formula; space group; theory; bulk modulus K [GPa]
strontium magnesium copper silicide (SrMgCuSi2); I-4m2; r2SCAN; 69
titanium copper carbide (Ti3Cu3C); Fd-3m; r2SCAN; 172
intermetallic LaSc2In2; P4/mbm; r2SCAN; 62
Sc2FeZnC; P4/mmm; r2SCAN; 113
calcium iridium fluoride (CaIrF6); R-3; r2SCAN; 15
intermetallic WMoRuPt; Pmmm; r2SCAN; 315
yttrium rhodium telluride (YRhTe); F-43m; r2SCAN; 106
TlC3H2S; P-1; r2SCAN; 18
thorium sulfide (Th2S5); Pbcn; r2SCAN; 101
potassium rhenium hydride (K2ReH9); P-62m; r2SCAN; 20
Hf4As3P; P-3m1; r2SCAN; 139
K-dawsonite (KAl(CO3)(OH)2); -; r2SCAN; 48
vanadium nickel boride (V3Ni20B6); Fm-3m; r2SCAN; 257
copper manganese hafnium sulfide (CuMnHfS4); Imma; r2SCAN; 82
zirconium iron silicide (ZrFe4Si2); Pnnm; r2SCAN; 149
Ba2Ag3Ga4Sn; P-4m2; r2SCAN; 55
C20H20CdN2O8; P-1; r²SCAN+rVV10; 21
Rb2CaThSe4; P2/m; r²SCAN+rVV10; 37
MnSn2F6; C2/c; r²SCAN+U; 11
intermetallic RhAl2; Fd-3m; r2SCAN; 142
intermetallic Ni2Ga; C2/m; r2SCAN; 193
intermetallic MoNiRu; Cmcm; r2SCAN; 280
ScAlCr2O6; R3; r²SCAN+U; 226
intermetallic Sc2Fe9Al8; R-3m; r2SCAN; 123
Sr3Pt8Au; R3m; r2SCAN; 141
Ba2STe; Pmmn; r²SCAN+rVV10; 38
CaMoO5Si; C2/c; r²SCAN+U; 127
PaBr4; I41/amd; r²SCAN+rVV10; 36
intermetallic SrMg10Ag2; Fmmm; r2SCAN; 42
FFeO; Pmc2_1; r²SCAN+U; 149
TaNi3; Pmmn; r2SCAN; 244
silver indium tin selenide (AgInSnSe4); I-4; r²SCAN+rVV10; 33